r2SCAN gives the (101̄0) surface of Sc₄IrCu₂Zn [R3̄m, rhombohedral] (t_film = 5.3 Å) a workfunction of 3.42 eV. PET-MAD-S 1.6 (machine-learned potential) gives Zr substituting for Ta (ZrTa) (site 1 of 2) in TaIr₃ [R3̄m, rhombohedral] (1/12 substitution) a ΔE_sub of -0.31 eV. PBEsol gives the (110) surface of ZrRhAu [I4mm, tetragonal] (t_film = 12.1 Å) a workfunction of 4.32 eV. r2SCAN gives Cu₂CoIrS₄ [Pm, monoclinic] (remark: doubtful) a hole effective mass (harmonic mean over directions) of 1.304 m₀. HSE06 predicts that the (100) surface of Zr₄NiCu [I422, tetragonal] (t_film = 9.8 Å) has a density of electronic states g(E) within roughly 0.2 eV on either side of the Fermi level of 0.873 states/eV per atom. MS-B86bl predicts that TiWB2 [Amm2] has a density of electronic states g(E) within roughly 0.4 eV on either side of the Fermi level of 0.215 states/eV per atom. SOGGA gives a neutral Sn vacancy (VSn) (12-fold site) in LaRhSn₅ [P4/mmm, tetragonal] (28-atom host supercell, chemical potentials taken from the elemental phases) (remark: doubtful: it includes the strain energy of another functional's geometry) a formation energy of 1.02 eV. OFR2 predicts that BaNd₂CoO₅ [Immm, orthorhombic] has a magnetization M of 0.88 Bohr magnetons per atom.